{"formula": "W₂Ta", "sg": "Cmmm, No. 65", "xc": "RPA@r2SCAN", "energy of formation [eV/atom]": -0.1}
{"formula": "Pt2CdCu", "sg": "P4/mmm", "xc": "HSE06", "remark": "doubtful: it includes the strain energy of another functional's geometry", "energy of formation [eV/atom]": -0.3}
{"formula": "KCa2InBr6", "sg": "R3", "xc": "LDA", "remark": "doubtful: it includes the strain energy of another functional's geometry", "energy of formation [eV/atom]": -2.0}
{"formula": "Ba₂GaAl", "sg": "R3m, No. 160", "xc": "LDA", "energy of formation [eV/atom]": -0.3}
{"formula": "Ca₃YLu₂Rh₆", "sg": "Cmmm, No. 65", "xc": "PET-OMAD-S (machine-learned potential)", "energy of formation [eV/atom]": -0.6}
{"formula": "ZnHg₃Se₄", "sg": "Cm, No. 8", "xc": "PBEsol", "energy of formation [eV/atom]": -0.3}
{"formula": "BaHfN2", "sg": "P4/nmm", "xc": "r2SCAN+SOC", "energy of formation [eV/atom]": -1.6}
{"formula": "LiTaIrAl", "sg": "F-43m, No. 216", "xc": "PBEsol", "energy of formation [eV/atom]": -0.7}
{"formula": "Fr₂NaTlF₆", "sg": "Fm-3m, No. 225", "xc": "PET-MAD-S 1.6 (machine-learned potential)", "energy of formation [eV/atom]": -2.8}
{"formula": "MgCdSn₂As₄", "sg": "I-4, No. 82", "xc": "SevenNet-l3i5 (machine-learned potential)", "energy of formation [eV/atom]": -0.2}
{"formula": "InAl₃P₂As₂", "sg": "Pmm2, No. 25", "xc": "SCAN+rVV10", "energy of formation [eV/atom]": -0.6}
{"formula": "CdZn₂S₂Se", "sg": "R3m, No. 160", "xc": "PET-OMAD-S (machine-learned potential)", "energy of formation [eV/atom]": -0.7}
{"formula": "BiSb₃S₄Te₂", "sg": "Cm, No. 8", "xc": "LDA", "remark": "doubtful: it includes the strain energy of another functional's geometry", "energy of formation [eV/atom]": -0.3}
{"formula": "chalcopyrite AgAlSe₂", "xc": "SCAN", "remark": "doubtful: it includes the strain energy of another functional's geometry", "energy of formation [eV/atom]": -0.7}
{"formula": "Au₄TeSe", "sg": "P4mm, No. 99", "xc": "LDA", "energy of formation [eV/atom]": 0.1}
{"formula": "Na₂LiRhH₆", "sg": "P-3m1, No. 164", "xc": "OFR2", "energy of formation [eV/atom]": -0.4}
{"formula": "TaNi₂Cu", "sg": "I-4m2, No. 119", "xc": "r²SCAN", "energy of formation [eV/atom]": -0.1}
{"formula": "Fe₄Al₃Si", "sg": "P4/mmm, No. 123", "xc": "PBEsol", "energy of formation [eV/atom]": -0.5}
{"formula": "KRbAl₂O₄", "sg": "I-4, No. 82", "xc": "r2SCAN+D3(BJ)", "energy of formation [eV/atom]": -2.8}
{"formula": "TiWPtAl₃", "sg": "Amm2, No. 38", "xc": "r2SCAN+SOC", "energy of formation [eV/atom]": -0.5}
{"formula": "FeCoB", "sg": "Ima2, No. 46", "xc": "WC", "remark": "doubtful: it includes the strain energy of another functional's geometry", "energy of formation [eV/atom]": -0.3}
{"formula": "Ti₃InN", "sg": "Cmmm, No. 65", "xc": "r²SCAN", "energy of formation [eV/atom]": -1.0}
{"formula": "Nb5In", "sg": "P-62m", "xc": "optB86b-vdW", "energy of formation [eV/atom]": 0.2}
{"formula": "Mg4SSe2Te", "sg": "P-4m2", "xc": "r²SCAN", "energy of formation [eV/atom]": -1.4}
{"formula": "ScAu₅Si", "sg": "P4/mmm, No. 123", "xc": "SOGGA", "energy of formation [eV/atom]": -0.3}
{"formula": "BaCaZn₂Cd₂", "sg": "P-3m1, No. 164", "xc": "BEEF-vdW", "energy of formation [eV/atom]": -0.3}
{"formula": "Zr2AlN", "sg": "R-3m", "xc": "PBEsol", "energy of formation [eV/atom]": -1.2}
{"formula": "NbTiN", "sg": "P4/nmm, No. 129", "xc": "PBEsol", "energy of formation [eV/atom]": -1.0}
{"formula": "MgCrH6", "sg": "R-3", "xc": "MS-PBEl", "remark": "doubtful: it includes the strain energy of another functional's geometry", "energy of formation [eV/atom]": 0.3}
{"formula": "K₃RbGe₂As₄", "sg": "Cm, No. 8", "xc": "HSE06", "energy of formation [eV/atom]": -0.5}
{"formula": "Mg2Hg2S3Se", "sg": "P3m1", "xc": "HSE06", "energy of formation [eV/atom]": -0.9}
{"formula": "InCu₃", "sg": "P-6m2, No. 187", "xc": "vdW-DF-C09", "energy of formation [eV/atom]": 0.3}